Calculated properties

MnAl2I2Br6 (C2/m) by r²SCAN+U+rVV10 → nearest-neighbour bond length d(Al–Br) 2.33 Å, nearest-neighbour bond length d(Al–I) 2.48 Å, nearest-neighbour bond length d(Mn–Br) 2.69 Å
chromium cobalt boride (Cr₃Co₃B₈) (Pmm2) by r2SCAN → net magnetic moment μ 0.0 μB/atom
La4YSc3Se8 (R-3m) by r2SCAN → real relative permittivity (n² − k²) at 633 nm -2.3, imaginary part of the relative permittivity at 633 nm 2.8
barium platinum silicide (BaPt₅Si₃) (Cmcm) by r2SCAN → DOS at the Fermi level (SOC included) 0.36 per eV per atom